{"formula": "WSSe", "sg": "Pm", "case": "sheet, 1 layer", "xc": "DFT-PBE", "remark": "doubtful", "IP [eV]": 4.95}
{"formula": "Ti2AuCu", "sg": "P4mm", "case": "substitutional zirconium impurity at the titanium site (Zr_Ti) (next to 2 Au, 4 Cu and 8 Ti), 6.25% Zr", "xc": "WC", "electronic density of states near the Fermi level (within about 0.4 eV) [states/eV per atom]": 0.592}
{"formula": "ilmenite KSbO3(11-20) surface", "case": "5.5 Å film", "xc": "DFT (r2SCAN)", "IP [eV]": 6.43}
{"formula": "InBAlAs3", "sg": "Imm2", "xc": "DFT (LDA)", "remark": "doubtful: it includes the strain energy of another functional's geometry", "E_form [eV/atom]": 0.00}
{"formula": "MoGeSi", "sg": "I4mm", "case": "neutral interstitial carbon atom (C_i), 27-atom cell, from the pure elements", "xc": "PW91", "remark": "doubtful: it includes the strain energy of another functional's geometry", "formation energy [eV]": 3.72}
{"formula": "WMoGeSi3", "sg": "Amm2", "case": "(010) surface, 4.6 Å film", "xc": "DFT (r2SCAN)", "electronic density of states near the Fermi level (within about 0.2 eV) [states/eV per atom]": 0.559}
{"formula": "PtPd2(001) surface", "sg": "I4/mmm", "case": "11.9 Å film", "xc": "WC", "remark": "doubtful: it includes the strain energy of another functional's geometry", "γ_surf [J/m²]": 1.91}
{"formula": "γ-CsPbI3", "sg": "Pnma", "case": "(010) surface, 4.9 Å film", "xc": "WC", "calculated band gap [eV]": 3.13}
{"formula": "rock-salt InP", "sg": "Fm-3m", "case": "substitutional silicon impurity at the phosphorus site (Si_P), 1 in 16", "xc": "DFT (r2SCAN)", "remark": "doubtful: it includes the strain energy of another functional's geometry", "energy of substitution [eV]": 1.33}
{"formula": "In", "case": "(0001) thin film, about 14 Å thick", "xc": "DFT-PBEsol", "electronic density of states near the Fermi level (within about 0.2 eV) [states/eV per atom]": 0.586}
{"formula": "Li4MnFe3As4O16", "sg": "Pm", "xc": "DFT (r2SCAN)", "remark": "not the ground state", "maximum atom-resolved spin moment [μ_B]": 4.183, "excess enthalpy over a mechanical mixture of Pnma LiMnAsO4 and Pnma LiFeAsO4 [meV atom⁻¹]": 0.822}
{"formula": "Ga4AsN3", "sg": "P-43m", "case": "substitutional germanium impurity at the gallium site (Ge_Ga), 1 in 16", "xc": "DFT-PBEsol", "a-axis lattice constant [angstrom]": 4.800, "mean distance between the dopant and its 4 nearest neighbours [angstrom]": 2.032, "volumetric strain based on volume per atom [%]": 0.052}
{"formula": "Na2InGa3O6", "case": "isolated sheet", "xc": "DFT-PBE", "mean distance to the closest neighbouring atom [angstrom]": 1.941, "z_max − z_min of the atomic positions [angstrom]": 3.628, "a-axis lattice constant [angstrom]": 5.624, "mean bond length at the In site for 3-fold coordination [angstrom]": 2.155, "mean bond length at the Na site for 3-fold coordination [angstrom]": 2.194}
{"formula": "β-Si3N4(0001) surface", "case": "7.3 Å film", "measured": "Si3N4 (amorphous): electron affinity 2 eV", "xc": "DFT-PBEsol", "electron affinity (EA) [eV]": 3.88}
{"formula": "Zr2TiN3", "sg": "P-3m1", "xc": "DFT-PBE", "electronic density of states near the Fermi level (within about 0.2 eV) [states/eV per atom]": 0.336}
{"formula": "TiCu", "sg": "Amm2", "measured": "TiCu (amorphous): Poisson's ratio 0.36 (293 K); TiCu (amorphous): Young's modulus 98.1 GPa", "xc": "SevenNet-0 (machine-learned potential)", "isotropic shear modulus μ (Hill approximation) [GPa]": 23.34, "VRH-averaged elastic modulus E [GPa]": 65.27, "ν_VRH": 0.398}
{"formula": "W4As3Te2I3", "sg": "Pm", "xc": "PBE+D3(BJ)", "a-axis lattice constant [angstrom]": 6.026, "unit-cell edge length b [angstrom]": 3.440, "cell length c [angstrom]": 13.27, "density [g/cm^3]": 9.641, "mean distance to the closest neighbouring atom [angstrom]": 2.633, "lattice parameter β (conventional cell) [°]": 91.67}
{"formula": "TiSe", "sg": "P63/mmc", "case": "(10-10) surface, 5.8 Å film", "xc": "DFT (LDA)", "remark": "doubtful: it includes the strain energy of another functional's geometry", "γ_surf [J/m²]": 0.96}
{"formula": "ZrSiO", "sg": "P4/nmm", "case": "neutral vacant zirconium site (Va_Zr), 24-atom cell", "xc": "DFT (r2SCAN)", "electronic density of states near the Fermi level (within about 0.4 eV) [states/eV per atom]": 0.161}
{"formula": "ilmenite NiTiO3(0001) surface", "case": "9.0 Å film", "xc": "DFT-PBEsol", "remark": "not the ground state", "γ_surf [J/m²]": 1.32}
{"formula": "Pt3Bi2S2", "sg": "I213", "case": "neutral Bi vacancy, 28-atom cell", "xc": "DFT-PBE", "mean radial shift ⟨Δr⟩ of the defect's first neighbours (negative if inward) [angstrom]": 0.383, "largest host-atom relaxation distance [angstrom]": 0.389}
{"formula": "Li4Ag2PbBi(11-20) surface", "sg": "R3m", "case": "4.7 Å film", "xc": "DFT-PBEsol", "electronic density of states near the Fermi level (within about 0.2 eV) [states/eV per atom]": 0.369}
{"formula": "alpha-Pt2Si", "case": "substitutional antimony impurity at the silicon site (Sb_Si), 1 in 8", "xc": "PET-MAD-S 1.6 (machine-learned potential)", "remark": "doubtful", "energy of substitution [eV]": 2.10}
{"formula": "Bi2Te2Se", "sg": "R-3m", "xc": "PBE+D3(BJ)", "average volume per atom [Å^3/atom]": 31.7}